Simulation summary

Task: estimate the PET-OMat-S+D3(BJ) (machine-learned potential) result for monoclinic In2PSb(100) surface (space group No. 5) (film 4.4 angstroms in thickness).
Answer: γ_surf 0.53 J m⁻²